Formula	Symmetry	Theory	Mean distance from W to its 4 nearest neighbours [Å]
K$_2$WO$_4$	C2/m	r²SCAN	1.792